WC predicts that CrNb3Ti2N6 (P3m1, No. 156) (-2% strain applied along the [11-20] axis) has a net magnetic moment μ of 0.18 Bohr magnetons per atom.

GGA-PBE gives Mn2PBr (Cm) (-1% uniaxial strain along [100]) a net magnetic moment μ of 0.00 Bohr magnetons per atom.

GGA-PBE predicts that Fe2CoNi (P4/mmm) (-2.25% biaxial strain in the (001) plane) has a net magnetic moment μ of 1.99 Bohr magnetons per atom.

LDA predicts that MnCdS2 (C2/m, No. 12) ((001) in-plane biaxial strain of +3%, no out-of-plane cell relaxation) has a net magnetic moment μ of 0.00 Bohr magnetons per atom.

r²SCAN predicts that Ir2VBa3O9 (P6_3/mmc, No. 194) has a net magnetic moment μ of 0.07 Bohr magnetons per atom.

PBE+U gives Cr11RbO17 (R3m, No. 160) a net magnetic moment μ of 1.14 Bohr magnetons per atom.

GGA-PBE predicts that Mn5Nb5Si6 (P31m, No. 157) (pressure: 2 GPa) has a net magnetic moment μ of 0.55 Bohr magnetons per atom.

GGA-PBEsol predicts that CrSb (Cmcm) has a net magnetic moment μ of 1.30 Bohr magnetons per atom.